{"compound": "gallium nitride", "system": "Be_Ga–Mg_Ga, spin magnetic moments of 0 and 1 μB in charge states 0 and -1, respectively", "method": "HSE06 hybrid DFT", "remark": "one charge is never the lowest (negative U); the spin is unsure", "(0/−1) level relative to the valence band maximum [eV]": 0.31, "(0/−1) level's depth below the conduction band minimum [eV]": 2.90}
{"compound": "cubic magnesium zinc selenide MgZn3Se4", "space_group": "P-43m", "system": "Au_i, alloy with ordered site occupancies", "method": "r2SCAN with HSE06 band edges", "remark": "a lower state may be missing; spin-orbit coupling matters here, and is left out; less sure for a partly filled d or f shell; the host's gap may be too narrow", "(+1/−1) level relative to the valence band maximum [eV]": 2.42, "(+1/−1) level's depth below the conduction band minimum [eV]": 0.22}
{"compound": "4H-silicon carbide", "system": "O_C–H_i, quasi-cubic (k) C site, total magnetic moment 0 μB for q = +1 and 1 μB for q = 0, metastable configuration for q = +1", "method": "r2SCAN meta-GGA", "remark": "this method missed its lab check", "(+1/0) level relative to the valence band maximum [eV]": 2.45, "(+1/0) level's depth below the conduction band minimum [eV]": 0.16}
{"compound": "HZO", "space_group": "P21", "system": "Pb_Zr, alloy with ordered site occupancies", "method": "DD-RSH-CAM", "remark": "spin-orbit coupling matters here, and is left out", "(0/−2) level relative to the valence band maximum [eV]": 3.72, "(0/−2) level's depth below the conduction band minimum [eV]": 3.00}
{"compound": "monoclinic HfO2", "space_group": "P21/c", "system": "Sc on Hf's site next to interstitial Cu, net spin 1 μB at charge -1 and 0 μB at charge -2", "method": "DD-r2SCAN", "remark": "one charge is never the lowest (negative U)", "(−1/−2) level relative to the valence band maximum [eV]": 5.43, "(−1/−2) level's depth below the conduction band minimum [eV]": 1.15}
{"compound": "aluminum nitride", "system": "Hf_Al–Si_Al, lowest-energy configuration for each charge state", "method": "HSE06 hybrid DFT", "remark": "its two charges lie on unlike sites or axes; not checked against measurements", "(0/−1) level relative to the valence band maximum [eV]": 4.90, "pressure coefficient of ε(0/-1) − EV [meV/GPa]": 28, "pressure derivative of the (0/-1) level depth below the conduction-band minimum [meV/GPa]": 16}
{"compound": "cubic scandium oxide", "system": "W_i", "method": "G0W0 from r2SCAN + r2SCAN relaxation energies", "remark": "a lower state may be missing; spin-orbit coupling matters here, and is left out; less sure for a partly filled d or f shell; the host's gap may be too narrow; not converged with the cell's size; not checked against measurements", "(+1/0) level relative to the valence band maximum [eV]": 4.42}